Within r²SCAN+rVV10, one Mo atom adsorbed on two Ru monolayers grown pseudomorphically on Pt(111) (remark: the program warned about an electronic state; the added element's arrangement is assumed) is found to have a d(ad–Ru), shortest, most stable site of 2.35 angstrom, a vertical distance above the outermost atom of the clean surface, at the minimum-energy site of 1.57 angstrom, a net Bader charge at the lowest-energy adsorption site of 0.47 e and an absolute Hirshfeld spin moment of the adatom at its most stable site of 0.00 Bohr magnetons. isolated Pt(ads) at step B (triangular microfacet) of Ru(0001) was studied in PBEsol, where its d_NN(Ru) at the step foot equals 2.55 angstrom, its Bader charge at the step's foot equals -0.43 e and its magnitude of the Hirshfeld spin moment at the step's foot equals 0.00 Bohr magnetons.